[ωB97M-V/SMD//B3LYP-D4] aqueous reaction between the HF₂⁻ anion and SiH₂(OH)-H that breaks the Si–H bond, with 3 extra explicit water molecules and 1 M etchant, via an associative route (remark: this method missed its lab check): effective activation Gibbs energy at 25 °C (maximum rise above the lowest preceding minimum, reactants included) = 54.6 kJ mol⁻¹, log10 of the Eyring rate constant per bond (s⁻¹) at 25 °C and 1 M etchant = 3.2, log k2 (Eyring, per bond, k2 in M⁻¹ s⁻¹, 25 °C, infinite dilution) = 3.2
[RPBE on rescaled r2SCAN geometries] copper dialuminide (CuAl₂) (space group I4/mcm), unsupported (101) film with a thickness of 1.12 nm, made, 18-atomic-layer slab, both surfaces Al-terminated, unrelaxed spacing of 0.34 Å to the subsurface Cu layer, ordered F adlayer (4.3 atoms/nm²) on the top surface, T = 300 K, transport along [010] (remark: not checked against measurements): ballistic Landauer conductance per unit width at μ − EF = -0.2 eV = 9.27 G₀/nm, ballistic Landauer conductance per unit width at μ − EF = -0.1 eV = 8.04 G₀/nm, ballistic Landauer conductance per unit width at μ − EF = +0.1 eV = 7.48 G₀/nm, ballistic Landauer conductance per unit width at μ − EF = +0.2 eV = 7.68 G₀/nm